calcium manganese bromide Ca2MnBr6 (C2/m), atomically thin sheet, 2-layer-thick film | r2SCAN+rVV10 | mean electron effective mass 1.39 electron masses
lead scandium bismuth oxide Pb2ScBiO6 (R-3) | RS-DDH | calculated band gap 2.56 eV
Sn3Ge8Si3 (Cm), Al substituting for Ge (site 5 of 8), 1 in 16 | HSE06 | substitution energy 0.20 eV
Ti6Rh7Al16 intermetallic (Fm-3m), neutral Al vacancy defect (9-fold site), periodic cell with 29 atoms | SCAN | density of states within about 0.4 eV of the Fermi level 0.613 states/eV per atom